Compound & Space group & Case & Method & Remark & Result \\
\hline
Ag3K2RbSb2 & R-3m & - & HSE & - & theoretical band-gap energy 1.72 eV \\
SnHgAg2S2TeSe & P1 & - & HLE17 & - & m_e* 0.10 m_0 \\
ordered AlP0.5As0.5 & P3m1 & constrained to the Ga2PAs lattice & r²SCAN & without LO-TO splitting & top zone-centre optical mode 471 cm⁻¹ \\
HgTe & P42/mnm & (001) biaxial strain, ε_∥ = +1.5%, ε_⊥ = 0 & GGA-PBEsol & - & energy relative to the unstrained structure 3.901 meV/atom; direction-averaged in-plane stress σ_ip (positive for tension) 1.105 GPa \\
PtRbCsH2 & R3m & - & GGA-PBEsol & - & Voigt–Reuss–Hill shear modulus 4.90 GPa; Young's modulus E in the Hill approximation 13.16 GPa; C11 21.92 GPa; C12 12.71 GPa; C13 8.50 GPa \\
TiW2Ta3 & P3m1 & - & PET-MAD-S 1.6 (machine-learned potential) & - & formation energy from the elements -0.05 eV atom⁻¹ \\
PbSn2Zn3Co6 & Immm & - & vdW-DF & - & DOS near E_F (about ±0.4 eV) 0.723 states/eV per atom; spin polarization around the Fermi energy 4.86 %; maximum spin magnetic moment on a single atom 0.312 Bohr magnetons \\
Mn6V3NbTa2 & Cmmm & +1% (010) biaxial strain & mBEEF & - & DOS near E_F (about ±0.4 eV) 0.357 states/eV per atom \\
PtHfBa2O6 & Fm-3m & - & GGA-PBEsol & - & bulk modulus 179 GPa \\
Ag3Ir & Pm-3m & - & vdW-DF-cx & - & formation energy from the elements 0.43 eV atom⁻¹ \\
InTi2N & C2/m & - & SevenNet-0 (machine-learned potential) & - & V/N 14.6 Å³/atom \\
Cu2GeSSe2 & Cmc21 & - & DFT-LDA & doubtful: it includes the strain energy of another functional's geometry & formation energy from the elements -0.27 eV atom⁻¹ \\
Hg5MgSe4Te2 & P3m1 & +1% (0001) biaxial strain & PET-MAD-S 1.6 (machine-learned potential) & - & V/N 31.5 Å³/atom \\
ordered Ga0.5Al0.5P & P-4m2 & P = 1.5 GPa & GGA-PBEsol & - & lowest ω_opt(Γ) (< 0 if imaginary) 113.2 cm⁻¹; average lattice thermal conductivity at room temperature 48.77 W m-1 K-1; in-plane (⊥ c) lattice thermal conductivity at room temperature 51.74 W m-1 K-1; κ_ph ∥ c at room temperature 42.83 W m-1 K-1; isotropic average of the lattice thermal conductivity tensor at room temperature in the absence of isotopic disorder 49.85 W m-1 K-1 \\
Pt4Pd3Au5 & Cm & - & HSE & - & V/N 16.0 Å³/atom \\
SnPt2AgSr & I-4m2 & constrained to the SrMgPt2Sn lattice & GAM & - & theoretical band-gap energy 0.00 eV \\